Calculated properties

According to rSCAN, tetragonal MnFe$_{2}$Ni$_{3}$ (space group P4/mmm, #123) (remark: doubtful: it includes the strain energy of another functional's geometry) has a heat of formation of -0.1 eV atom⁻¹.
According to SevenNet-0 (machine-learned potential), tetragonal niobium arsenide (space group I4$_{1}$md, #109) has a heat of formation of -0.6 eV atom⁻¹.
At the PET-OMat-S (machine-learned potential) level, tetragonal RbSr$_{3}$AsSe$_{2}$ (space group P4/mmm, #123) shows a heat of formation of -1.3 eV atom⁻¹.
According to WC, Pt7Ge2Si2 (space group P3m1) (remark: doubtful: it includes the strain energy of another functional's geometry) has a heat of formation of -0.4 eV atom⁻¹.
At the SevenNet-0 (machine-learned potential) level, alpha-manganese arsenide (space group P6$_{3}$/mmc, #194) shows a heat of formation of -0.2 eV atom⁻¹. Experimentally, MnAs (P63/mmc) has a formation enthalpy of -13.7 kcal/mol (298 K).
At the GGA-PBEsol level, Fe2Co3Ni3 (space group P4mm) (remark: doubtful: it includes the strain energy of another functional's geometry) shows a heat of formation of 0.0 eV atom⁻¹.
At the r²SCAN level, trigonal InB$_{5}$As$_{2}$Sb$_{4}$ (space group P3m1, #156) shows a heat of formation of 0.3 eV atom⁻¹.
According to TPSS, trigonal Mo$_{2}$SSe$_{3}$ (space group P3m1, #156) (remark: doubtful: it includes the strain energy of another functional's geometry) has a heat of formation of -0.7 eV atom⁻¹.
At the GGA-PBEsol level, orthorhombic Ba$_{3}$HfZr$_{2}$O$_{9}$ (space group Cmmm, #65) shows a heat of formation of -3.4 eV atom⁻¹.
At the GGA-PBEsol level, tetragonal ZrSi$_{4}$C$_{5}$ (space group I-4, #82) shows a heat of formation of -0.1 eV atom⁻¹.
According to SevenNet-0 (machine-learned potential), rhombohedral YTlO$_{3}$ (space group R32, #155) has a heat of formation of -2.1 eV atom⁻¹.
At the LDA level, wurtzite tin carbide shows a heat of formation of 0.8 eV atom⁻¹.
According to r²SCAN, rhombohedral GaSc$_{3}$O$_{6}$ (space group R3, #146) has a heat of formation of -3.4 eV atom⁻¹.
At the GGA-PBEsol level, monoclinic In$_{4}$P$_{2}$AsSb (space group Cm, #8) shows a heat of formation of -0.1 eV atom⁻¹.
At the optB86b-vdW level, monoclinic Pd$_{2}$Ni$_{2}$GeSi$_{3}$ (space group Pm, #6) (remark: doubtful: it includes the strain energy of another functional's geometry) shows a heat of formation of -0.4 eV atom⁻¹.
At the r²SCAN level, monoclinic NbSiO$_{4}$ (space group P2, #3) shows a heat of formation of -2.7 eV atom⁻¹.